| compound | case | method | minimum Sc–Ru separation [Å] | minimum Sc–Sc separation [Å] | Sc solute Bader net charge [e] | grain boundary expansion relative to the clean boundary, measured along the boundary normal [Å] |
|---|---|---|---|---|---|---|
| Sc solute at the (10-12)[1-210] STGB in hcp Ru | substituting for Ru, 5.84 solute atoms per nm² | DFT (r2SCAN) | 2.66 | 2.70 | 1.42 | 0.24 |